DFT results

crystal & space group & system & functional & remark & result \\
\hline
CdHOBr & P6₃mc, #186 & +1.5% isotropic strain within the (0001) plane & r2SCAN meta-GGA & - & volume 17 Å³ per atom \\
TaV₃O₁₀ & P1, #1 & - & BEEF-vdW & doubtful & mean electron mass 2.90 electron masses \\
Hg2Ge2P3Bi & C2 & - & GGA-PBEsol & - & mean distance from the Bi site to its 4 nearest neighbours 2.765 Å \\
MgInAlTe4 & I-4 & - & HISS+SOC & - & mean electron mass 0.36 electron masses \\
LaAgSi & I41md & -1.2% biaxial strain in the (001) plane & HSE06 hybrid DFT & - & volume 23 Å³ per atom \\
Sc4HfZrCo6 & I4/mmm & - & MACE-MPA-0 (machine-learned potential) & - & volume 16 Å³ per atom \\
Sr₂OBrI & C2/m, #12 & - & r2SCAN meta-GGA & - & static permittivity 7 \\
ZrZn7 & Fm-3m & - & HSE06 hybrid DFT & without LO-TO splitting & top optical phonon 228 cm⁻¹ \\
Sr₂Co₆AlGa₃ & P6̄m2, #187 & - & SevenNet-0 (machine-learned potential) & - & volume 16 Å³ per atom \\
Al₃N₂As & Cm, #8 & - & GGA-PBEsol & - & lowest optical phonon at the zone centre (negative if imaginary) 78.77 cm⁻¹ \\
Sr₂MgSb₂ & Cmc2₁, #36 & -1.6% axial strain in the [001] direction & DD-r2SCANH & - & calculated smallest direct gap 1.899 eV \\
Na3TeO4Cl & P-43m & - & MVS & - & mean electron mass 0.59 electron masses \\
Mg3Rh2Ni & Cmmm & - & GGA-PBEsol & - & bulk modulus 118 GPa \\
SnGe₄Pb₇ & P3m1, #156 & - & PET-OMat-S (machine-learned potential) & - & volume 29 Å³ per atom \\
CsCl-type ScPt & - & - & r2SCAN meta-GGA & - & density of states within about 0.2 eV of the Fermi level 0.553 states/eV per atom; mean Fermi velocity 7.714 10⁵ m/s; shear modulus (Hill average) 44.04 GPa; Young's modulus (Hill average) 120.4 GPa; elastic constant C11 192.8 GPa; elastic constant C12 130.7 GPa \\
Ga2Al & C2/m & - & LDA (VWN) & - & density of states within about 0.2 eV of the Fermi level 0.379 states/eV per atom; mean Fermi velocity 12.27 10⁵ m/s \\
Sc₃Ru₂Au & Cmmm, #65 & - & PET-OMat-S (machine-learned potential) & - & energy of formation -0.7 eV per atom \\
SrBeAsH & P3m1, #156 & - & PBEsol on HSE06 bands + SOC & - & electron mobility at 300 K (mean over directions) 63.69 cm²/(V s); electron mobility at 300 K (in the basal plane) 77.07 cm²/(V s); electron mobility at 300 K (along c) 36.94 cm²/(V s); hole mobility at 300 K (mean over directions) 97.27 cm²/(V s); hole mobility at 300 K (in the basal plane) 112.9 cm²/(V s); hole mobility at 300 K (along c) 66.01 cm²/(V s) \\
WRu₄Al₃ & P4/mmm, #123 & - & PET-OMat-S (machine-learned potential) & - & volume 14 Å³ per atom \\
GaAl3As3Sb & Cm & -1.5% biaxial strain in the (100) plane, other dimensions held & DD-RSH-CAM & - & calculated smallest direct gap 1.674 eV \\
Na₂MgSnSe₄ & I4̄, #82 & at p = 1.5 GPa & GGA-PBEsol & - & lowest optical phonon at the zone centre (negative if imaginary) 51.17 cm⁻¹; mean electronic relative permittivity 5.665; long-wavelength refractive index (mean over directions) 2.380; birefringence (extraordinary less ordinary index) -0.048 \\
BeCdO2 & Pmn21 & - & r2SCAN meta-GGA & - & lowest optical phonon at the zone centre (negative if imaginary) 71.96 cm⁻¹; mean electronic relative permittivity 4.407; long-wavelength refractive index (mean over directions) 2.099 \\
LaCu₄In & F4̄3m, #216 & under biaxial strain of +2% in the (001) plane, other dimensions fixed & PET-OMat-S (machine-learned potential) & - & energy relative to the unstrained cell 7.486 meV/atom; mean in-plane stress, positive in tension 3.340 GPa \\
Ti₂S₄Br₃Cl & P1, #1 & - & HSE06+D3(BJ) & - & mean electron mass 2.31 electron masses \\